Simulation summary

gaseous RuH, name: ruthenium monohydride by r²SCAN-D4//ωB97X-D3(BJ) (remark: not checked against measurements) => VEA 0.70 eV, EA_adiab 0.71 eV, E(neutral) − E(anion) at the anion's equilibrium geometry 0.70 eV
gaseous Mo(iPrCp)2, name: bis(isopropylcyclopentadienyl)molybdenum by PBE0-D3(BJ)//ωB97X-D3(BJ) (remark: not checked against measurements; an electronic state is unsure) => VEA 0.29 eV
gaseous NiI2, name: nickel diiodide by CCSD(T)//ωB97X-D3(BJ) (remark: not checked against measurements; not a one-electron transition, so may not be a spectrum's first strong band; probably a little low, as the bonds to iodine come out too short) => VEA 3.38 eV, E(neutral) − E(anion) at the anion's equilibrium geometry 3.45 eV
gaseous InBrI, name: bromoiodoindium by CCSD(T)//ωB97X-D3(BJ) (remark: not checked against measurements; probably a little low, as the bonds to iodine come out too short) => VEA 2.69 eV, E(neutral) − E(anion) at the anion's equilibrium geometry 3.60 eV
gaseous FeO, name: iron monoxide by CCSD(T)//ωB97X-D3(BJ) (remark: not checked against measurements) => VEA 1.43 eV, EA_adiab 1.51 eV, E(neutral) − E(anion) at the anion's equilibrium geometry 1.55 eV
gaseous CrO2Cl(NH2), name: amidochlorodioxochromium by ωB97M-V//ωB97X-D3(BJ) (remark: not checked against measurements; unsure, as CCSD(T) disagrees; the double hybrid and the other functionals disagree) => VEA 2.48 eV, EA_adiab 3.17 eV, E(neutral) − E(anion) at the anion's equilibrium geometry 4.13 eV
gaseous PtCl, name: platinum monochloride by ωB97M-V//ωB97X-D3(BJ) (remark: not checked against measurements; unsure, as CCSD(T) disagrees; includes a large, rough spin-orbit shift) => VEA 2.02 eV, EA_adiab 2.03 eV, E(neutral) − E(anion) at the anion's equilibrium geometry 2.04 eV
gaseous RhO(OH), name: hydroxooxorhodium by CCSD(T)//ωB97X-D3(BJ) (remark: not checked against measurements) => VEA 2.08 eV, EA_adiab 2.24 eV, E(neutral) − E(anion) at the anion's equilibrium geometry 2.67 eV